DFT results

crystal; symmetry; case; theory; remark; result
HfPtSi; Pnma; Fe substituting for Si, 1 in 8; DFT-r2SCAN; -; substitutional energy 2.43 eV
LaZr8; #139; -; DFT-PBEsol; without LO-TO splitting; maximum zone-center phonon frequency (no LO-TO splitting) 170 cm-1
ScPt2Zn; I-4m2; -; SevenNet-0 (machine-learned potential); -; bulk modulus B0 162 GPa
Hf4O3N2; #12; -; DFT-r2SCAN; -; "O–neighbour distance averaged over the 4 closest atoms 2.214 Å; N–neighbour distance averaged over the 4 closest atoms 2.179 Å"
Hf2Ge; #140; -; SOGGA; -; average DOS within approximately ±0.4 eV of the Fermi level 0.438 states/eV per atom
KFeCl4; P21/c; (001) surface, 4.9 Å film; DFT-HSE06; -; CBM depth below vacuum 4.58 eV
Ir2CoZn; #8; Au substituting for Zn, on 1 of 9 sublattice sites; DFT-r2SCAN; -; "average DOS within approximately ±0.4 eV of the Fermi level 0.732 states/eV per atom; spin polarization ratio near the Fermi energy -35.40 %; total magnetization of the cell 26.25 μB; highest spin moment of any atom 2.145 μB"
Ag4SiGeTe6; #8; -; vdW-DF2; doubtful: it includes the strain energy of another functional's geometry; E_form -0.01 eV per atom